First-principles data

| compound | symmetry | system | theory | (1+/0) defect level above the top of the valence band [eV] | (1+/0) defect level below the bottom of the conduction band [eV] | (0/1−) defect level above the top of the valence band [eV] | (0/1−) defect level below the bottom of the conduction band [eV] | (1−/2−) defect level above the top of the valence band [eV] | (1−/2−) defect level below the bottom of the conduction band [eV] |
|---|---|---|---|---|---|---|---|---|---|
| Al3 B1 C3 | No. 185 | Co atom occupying an Al lattice site (Co_Al), on the 6c site with fractional coordinates (0.35, 0, 0.89) | r2SCAN with HSE06 band edges | 0.44 | 2.14 | 0.85 | 1.73 | 2.12 | 0.46 |